In4TeSe2S [#160] / PBE+D3(BJ) / lattice parameter a 4.074 Å / c-axis length 49.82 Å
orthorhombic lanthanum dititanate [#36], neutral vacancy on the O sublattice (V_O) (site 1 of 7), vs. pure elements, 44 atoms/cell / DFT-PBE (remark: doubtful: it includes the strain energy of another functional's geometry) / formation energy 5.27 eV